Computed values

Q: What does DFT (r2SCAN) give for AuGa (Pnma, #62)?
A: The density of electronic states g(E) within roughly 0.2 eV on either side of the Fermi level is 0.218 states/eV per atom.

Task: estimate the mTASK result for ordered Cs2Se0.5Te0.5 (P4/mmm, #123) (remark: doubtful).
Answer: m_h* (harmonic average over directions) 2.891 m_e

Q: What does rMS-RPBEl give for KSnAs (R3m, #160)?
A: The average electron effective mass is 0.09 m_e.

Q: What does MS2 give for CuAuIn2Te4 (I-4, #82) (remark: doubtful: it includes the strain energy of another functional's geometry)?
A: The mixing energy relative to AuInTe2 and CuInTe2 in the I-42d structure is 0.716 meV/atom.